Calculated properties

Within PBEsol+U, K$_2$MnPI [Ima2] (spins ferromagnetic) is found to have a net magnetic moment μ of 1.00 μB per atom.